According to DD-PBE0, V_O in a-In-Ga-Zn-O (In:Ga:Zn = 1:3:6) (154-atom sample no. 8) (remark: a learned potential made the glass; not checked against measurements) has a macroscopic migration barrier, highest saddle on the easiest long-range path minus deepest-site energy, q = +2 of 1.11 eV. According to HSE06 (relaxed in HSE06), a-In-Ga-Zn-O (In:Ga:Zn = 3:2:1) containing an H_i defect (174-atom sample no. 4) (remark: a learned potential made the glass; the activation energy is too high, to judge by measurements) has a macroscopic migration barrier, highest saddle on the easiest long-range path minus deepest-site energy, q = +1 of 1.30 eV. According to HSE06, an O vacancy in amorphous Ga-Zn oxide (Ga:Zn = 1:1) (162-atom sample no. 8) (remark: a learned potential made the glass; not checked against measurements) has a macroscopic migration barrier, highest saddle on the easiest long-range path minus deepest-site energy, q = +2 of 2.32 eV. According to HSE06 (relaxed in HSE06), a-In-Ga-Zn-O (In:Ga:Zn = 1:3:2) containing an H_i defect (mean over samples) (remark: a learned potential made the glass; the activation energy is too high, to judge by measurements) has a macroscopic migration barrier, highest saddle on the easiest long-range path minus deepest-site energy, q = +1 of 1.37 eV. According to DD-PBE0, H interstitial in amorphous In-Zn-O (In:Zn = 1:5) (150-atom sample no. 1) (remark: a learned potential made the glass; the activation energy is too high, to judge by measurements) has a macroscopic migration barrier, highest saddle on the easiest long-range path minus deepest-site energy, q = +1 of 1.34 eV. According to r2SCAN, O-site vacancy in a low-density amorphous InGaZnO4 model (5.53 g/cm³) (168-atom sample no. 3) (remark: a learned potential made the glass; not checked against measurements; corrected for the glass's own relaxation) has a macroscopic migration barrier, highest saddle on the easiest long-range path minus deepest-site energy, q = +2 of 1.19 eV. According to r2SCAN, interstitial H in amorphous In-Ga oxide (In:Ga = 1:1) (180-atom sample no. 5) (remark: a learned potential made the glass; the activation energy is too high, to judge by measurements) has a macroscopic migration barrier, highest saddle on the easiest long-range path minus deepest-site energy, q = +1 of 1.35 eV. At the HISS level, O-vacancy defect in an a-Ga-Zn-O film composition of Ga:Zn = 1:5 (atomic) (150-atom sample no. 2) (remark: a learned potential made the glass; not checked against measurements) shows a macroscopic migration barrier, highest saddle on the easiest long-range path minus deepest-site energy, q = +2 of 1.75 eV. According to HSE06 (relaxed in HSE06), V_O in a-In-Ga-Zn-O (In:Ga:Zn = 1:1:2) (162-atom sample no. 1) (remark: a learned potential made the glass; not checked against measurements; corrected for the glass's own relaxation) has a macroscopic migration barrier, highest saddle on the easiest long-range path minus deepest-site energy, q = +2 of 1.36 eV. At the DD-PBE0 level, a-In-Ga-Zn-O (In:Ga:Zn = 4:1:1) containing an H_i defect (174-atom sample no. 5) (remark: a learned potential made the glass; the activation energy is too high, to judge by measurements) shows a macroscopic migration barrier, highest saddle on the easiest long-range path minus deepest-site energy, q = +1 of 1.25 eV. According to DD-PBE0, O-vacancy defect in an a-In-Ga-O film composition of In:Ga = 2:1 (atomic) (180-atom sample no. 2) (remark: a learned potential made the glass; not checked against measurements; the highest saddle's energy is only estimated) has a macroscopic migration barrier, highest saddle on the easiest long-range path minus deepest-site energy, q = +2 of 1.30 eV. At the HSE06 (relaxed in HSE06) level, an O vacancy in amorphous In-Ga-Zn oxide (In:Ga:Zn = 2:1:2) (161-atom sample no. 3) (remark: a learned potential made the glass; not checked against measurements) shows a macroscopic migration barrier, highest saddle on the easiest long-range path minus deepest-site energy, q = +2 of 1.35 eV.